Formula & Case & Method & Remark & Shortest N(adsorbate)-Ga(surface) bond length [Å] & Largest N-H bond length change, adsorbed minus free molecule [Å] \\
\hline
NH2 on GaN(0001) with one in four top Ga atoms left bare and the other three H-capped & adsorbed without dissociation, 0.95/nm² & r2SCAN+rVV10 & the slab has an unscreened polarization field; at best metastable, as a reacted form is lower in r2SCAN+rVV10 & 1.98 & -0.008 \\